Relaxed structures from a DFT study of the reaction SiH2I2* → SiH2I* + I* on Si-terminated CoSi2(111) precovered with 1.8 PF3 per nm²

They can include metastable forms and reference structures, such as a clean host or a free molecule. Learned potentials proposed many of the starting structures, and made any amorphous part.

A slab (Co36F6P2Si72), relaxed in rev-vdW-DF2 with the first 54 atoms held:
116
Lattice="11.3475 0 0 -5.6737 9.8272 0 0 0 30" pbc="T T F"
Si 0 2.184 6
Si 3.783 2.184 6
Si 7.565 2.184 6
Si -1.891 5.46 6
Si 1.891 5.46 6
Si 5.674 5.46 6
Si -3.782 8.735 6
Si 0 8.735 6
Si 3.783 8.735 6
Co 1.891 1.092 6.772
Co 5.674 1.092 6.772
Co 9.456 1.092 6.772
Co 0 4.368 6.772
Co 3.783 4.368 6.772
Co 7.565 4.368 6.772
Co -1.891 7.643 6.772
Co 1.891 7.643 6.772
Co 5.674 7.643 6.772
Si 0 0 7.544
Si 3.783 0 7.544
Si 7.565 0 7.544
Si -1.891 3.276 7.544
Si 1.891 3.276 7.544
Si 5.674 3.276 7.544
Si -3.783 6.552 7.544
Si 0 6.552 7.544
Si 3.783 6.552 7.544
Si 1.891 1.092 9.088
Si 5.674 1.092 9.088
Si 9.456 1.092 9.088
Si 0 4.368 9.088
Si 3.783 4.368 9.088
Si 7.565 4.368 9.088
Si -1.891 7.643 9.088
Si 1.891 7.643 9.088
Si 5.674 7.643 9.088
Co 0 0 9.861
Co 3.783 0 9.861
Co 7.565 0 9.861
Co -1.891 3.276 9.861
Co 1.891 3.276 9.861
Co 5.674 3.276 9.861
Co -3.783 6.552 9.861
Co 0 6.552 9.861
Co 3.783 6.552 9.861
Si 0 2.184 10.633
Si 3.783 2.184 10.633
Si 7.565 2.184 10.633
Si -1.891 5.46 10.633
Si 1.891 5.46 10.633
Si 5.674 5.46 10.633
Si -3.782 8.735 10.633
Si 0 8.735 10.633
Si 3.783 8.735 10.633
Si 7.576 0.015 12.186
Si -1.877 3.268 12.174
Si 1.905 3.293 12.187
Si 5.686 3.27 12.175
Si -3.771 6.544 12.174
Si -0.007 6.534 12.186
Si 3.813 6.534 12.186
Si -1.859 9.809 12.188
Si 5.665 9.807 12.187
Co 0.013 2.176 12.916
Co 3.795 2.177 12.917
Co -3.77 8.728 12.917
Co 7.577 2.208 12.962
Co -1.906 5.437 12.962
Co 5.71 5.439 12.961
Co 1.902 5.486 12.962
Co 0.038 8.713 12.962
Co 3.765 8.712 12.962
Si 1.899 1.087 13.681
Si 5.682 1.089 13.694
Si 9.465 1.089 13.694
Si 0.007 4.362 13.694
Si 3.792 4.363 13.695
Si -1.885 7.638 13.694
Si 5.682 7.638 13.695
Si 7.57 4.365 13.762
Si 1.897 7.64 13.789
Si 0.023 2.17 15.205
Si 3.759 2.17 15.206
Si -3.782 8.763 15.206
Si 7.564 2.243 15.265
Si -1.944 5.431 15.265
Si 5.724 5.431 15.263
Si 1.89 5.482 15.275
Si 0.019 8.724 15.274
Si 3.763 8.726 15.275
Co 1.89 1.093 15.999
Co 5.672 1.093 15.991
Co 9.453 1.094 15.991
Co -0.003 4.369 15.99
Co 3.781 4.369 15.992
Co -1.893 7.644 15.991
Co 5.672 7.645 15.992
Co 7.562 4.37 16.392
Co 1.889 7.645 16.394
Si 7.562 0.108 16.645
Si -0.094 6.5 16.645
Si 3.869 6.502 16.646
Si 0.004 0.007 16.672
Si 3.771 0.007 16.674
Si -1.794 3.22 16.669
Si 5.569 3.219 16.668
Si 1.887 3.269 16.672
Si -3.786 6.671 16.668
P 7.558 4.371 18.46
P 1.884 7.647 18.463
F 7.56 3.004 19.256
F -2.606 5.056 19.256
F 6.373 5.053 19.256
F 1.883 6.279 19.256
F 0.699 8.332 19.256
F 3.069 8.332 19.256
